Computed values

r2SCAN+rVV10//rev-vdW-DF2 run on reaction RuCl₂(CO)* → RuCl₂* + CO* on Ru/Si-terminated CsCl-type RuSi(110) (remark: this method puts whole depositions too far uphill) finished: energy change of the surface reaction, each species adsorbed on its own = -0.16 eV